K4Ga3BC4 in Imm2; DFT-PBEsol (remark: doubtful: the cell and its end members may not have kept one structure); mixing energy relative to KBC and KGaC in the P63/mmc structure 112.2 meV/atom